First-principles data

According to r²SCAN on r²SCAN+rVV10 geometries, a surface Zn atom (bonded to 5 O; 1.2 Å below the adsorbate-free surface's top heavy atom; one of 2 alike) beside reacted H2S (split into SH (on Zn) and H (on O)) on hydroxylated wurtzite ZnO(0001) surface with 5.6 OH per nm² in bridge sites (at a coverage of 0.92/nm²) (remark: the slab has an unscreened polarization field; other products may be lower) has a Bader charge on Zn in the ground state of 1.33 e, a Q_Bader of Zn (final state, incl. core-hole charge) of 1.91 e and an initial-state Zn 2p3/2 CLS range over like atoms (max − min) of 0.10 eV.

At the r²SCAN on r²SCAN+rVV10 geometries level, a surface Zn atom (bonded to 3 O, and to Cl of the adsorbate; 1.5 Å below the adsorbate-free surface's top heavy atom; one of 2 alike) beside reacted HCl (split into Cl (on Zn) and H (on O)) on bare a-InGaZnO₄ surface (at a coverage of 0.86/nm²) (remark: one small patch, and a learned potential made the glass; other products may be lower) shows a Bader charge on Zn in the ground state of 1.27 e and a Q_Bader of Zn (final state, incl. core-hole charge) of 1.85 e.

At the DFT-r2SCAN level, an extra Zn atom in organosilicate glass (SiCOH) with one methyl group to each Si (charge +2, mean over cells' lowest sites) (remark: the glass is a bond-switching model) shows a QTAIM charge of Zn of 1.41 e and a total magnetic moment of 0 Bohr magnetons.

At the DFT-r2SCAN level, Zn on Ga's site at the intrinsic stacking fault on (111) in GaN [F-43m] (charge -1) shows a Bader charge of Zn at the site nearest the fault plane of 1.12 e, a nearest-neighbour distance of Zn at the site closest to the fault plane of 2.019 angstrom, a net atomic charge of Zn from Bader analysis, far from the fault of 1.11 e and a nearest-neighbor distance of Zn far from the fault of 2.016 angstrom.